{"compound": "rhombohedral CuBiNCl", "space_group": "R3m, No. 160", "method": "DFT-LDA", "mean atomic volume [A^3/atom]": 17}
{"compound": "cubic MgSc", "space_group": "Pm-3m, No. 221", "method": "DFT-LDA", "mean atomic volume [A^3/atom]": 22}